Simulation summary

r2SCAN+rVV10 run on (110) face of silicon capped with hydrogen atoms, reaction H* + H* → H2(g) (recombinative desorption) at two bonded surface atoms (Si-H and Si-H), periodic surface cell, 1.25 nm² finished: zero-point correction to the activation barrier = -0.11 eV, zero-point correction to the reaction energy (to the separated products) = -0.16 eV
r2SCAN+rVV10 run on OH-terminated SiO2(101) (α-cristobalite, single silanols, 4.9 OH nm⁻²), etch step (*O)2Si(OH)2 + HCOOH(g) → (*O)Si(OCHO)(OH)2 + *OH (HCOOH breaking the Si-O back bond; once the site has reacted with 1 H2O), supercell cross-section 1.63 nm² finished: zero-point correction to the activation barrier (from the adsorbed state) = 0.01 eV, zero-point correction to the transition-state energy (relative to the separated reactants) = 0.08 eV, zero-point correction to the adsorption energy before reaction = 0.07 eV, zero-point correction to the reaction energy (from the separated reactants to the product) = 0.05 eV